Simulation summary

crystal  symmetry  system  method  remark  result
cubic Y2O3  Ia-3  Ni on Y's site, on the Y site with 6 O neighbours at a mean 2.28 Å, net spin 0 μB at charge +1 and 1 μB at charge 0  r2SCAN  a lower electronic state was found; from an extrapolated curve; such barriers missed their lab check, and real ones can be far lower  classical thermal barrier for electron capture from the 1D configuration-coordinate model, starting charge state +1 2.13 eV
bond-cleaving attack of water, assisted by NH3, on the Si–N bond of the SiON cluster model Si(OSiH3)3-NHSiH3 in the aqueous phase  -  3 additional explicit H₂O, etchant at 1 mol L⁻¹, associative reaction path  r2SCAN-D4/SMD//B3LYP-D4  this method missed its lab check; in ωB97M-V/SMD it lies below a neighboring minimum, so is no barrier from that side  Gibbs free energy change from the isolated reactants to the second transition state (hydrogen transfer) at 25 °C 41.1 kJ/mol
α-cristobalite SiO2(101) surface with 4.9 single silanol groups/nm²  -  reaction O-Si(NMe2)3* + H2O → O-Si(NMe2)2(OH)* + HNMe2 (co-reactant's ligand exchange; following O-H* + Si(NMe2)4 → O-Si(NMe2)3* + HNMe2; the grafted Si is bonded to one O of the surface), simulation cell of area 1.63 nm²  rev-vdW-DF2//r2SCAN+rVV10  r2SCAN+rVV10 missed its lab check on barriers  reaction barrier with respect to the adsorbed initial state 1.12 eV; ΔE‡ relative to separated reactants 0.45 eV; ΔE‡_rev (adsorbed products → TS) 1.11 eV
In4AsP3  No. 215  nickel interstitial defect, atomically ordered alloy, each species in equilibrium with its pure elemental phase  HSE06  a lower state may be missing; a hybrid suits this metal reservoir poorly; not checked against measurements  defect formation energy E^f for a mid-gap Fermi level 0.73 eV; most stable charge state with the Fermi level at midgap 1 e; formation energy in the +1 charge state with the Fermi level at the valence band maximum 0.16 eV; formation energy in the 0 charge state with the Fermi level at the valence band maximum 1.16 eV
Cl on O's site in amorphous In-Ga oxide (In:Ga = 1:5)  -  at an O site originally bonded to Ga at 1.87 Å, Ga at 1.91 Å, Ga at 1.92 Å  HSE06  a learned potential made the glass; not checked against measurements; one site in one model; includes a lasting rearrangement of the glass  V_O filling energy per ½Cl2 (charge 0 vacant, +1 occupied, εF at the CBM, negative if energy is released) -1.67 eV; V_O filling energy per ½Cl2 (charge +2 vacant, +1 occupied, εF at the CBM, negative if energy is released) -1.37 eV
sapphire (alumina)  -  carbon on the aluminum site complexed with lanthanum on the aluminum site, charge +2, spin 1/2, about C1 symmetry, nucleus: Al with 5 O at 1.79 to 1.97 Å, 2.69 Å from the atom with the most spin  DD-PBE0 on HSE06 geometries  -  quadrupole coupling constant CQ(²⁷Al) 6.87 MHz; Voronoi atomic spin population ρ -0.005 electrons
bare (0001)-oriented rhenium surface  -  ordered monolayer of the phosphonic acid C4H11O3P (R-PO(OH)2 → RPO3H* + ½ H2, R = butyl), surface density 4.36 molecules per nm², 2 in each cell  rev-vdW-DF2  this kind of calculation missed its lab check  SAM thickness (uncoated surface's top atom to molecules' top atom, H atoms excluded) 7.2 Å
hydroxylated wurtzite ZnO(0001), with 5.6 bridging OH per nm²  -  N atom (in C6H15InN; bonded to 3 C; accepting an H bond from O) of the adsorbed product of the step O-H* + InMe2(dmp) → O-InMe(dmp)* + CH4 (dmp = 3-dimethylaminopropyl), coverage 0.92 per nm²  r2SCAN ΔSCF on r2SCAN+rVV10 geometries  not checked against measurements; the slab has an unscreened polarization field; the product may have lower forms  core-level N 1s binding-energy shift (relative to N bonded to 3 C and In in gaseous InMe2(dmp)) -2.36 eV; initial-state part of the N 1s shift (relative to N bonded to 3 C and In in gaseous InMe2(dmp)) -1.57 eV; final-state (screening) part of the N 1s shift (relative to N bonded to 3 C and In in gaseous InMe2(dmp)) -0.79 eV